{"compound": "AuK2Br3Cl", "space_group": "Amm2", "method": "DFT-PBEsol", "bulk elastic modulus [GPa]": 13}
{"compound": "CsTlCu2Cl4", "space_group": "I222", "method": "DFT-PBEsol", "bulk elastic modulus [GPa]": 10}
{"compound": "NiRhMg4", "space_group": "I422", "method": "DFT-PBEsol", "bulk elastic modulus [GPa]": 68}
{"compound": "BaHSI", "space_group": "P63mc", "method": "WC", "bulk elastic modulus [GPa]": 20}
{"compound": "Zn2PdZr3", "space_group": "P4/mmm", "method": "MACE-MPA-0 (machine-learned potential)", "bulk elastic modulus [GPa]": 104}
{"compound": "Pb5Ge4Si3", "space_group": "P3m1", "method": "PET-OMat-S (machine-learned potential)", "bulk elastic modulus [GPa]": 41}
{"compound": "CoY2Ge", "space_group": "Amm2", "method": "PET-OMat-S (machine-learned potential)", "bulk elastic modulus [GPa]": 73}
{"compound": "Sc2CuLiS4", "space_group": "I-42m", "method": "SevenNet-0 (machine-learned potential)", "bulk elastic modulus [GPa]": 50}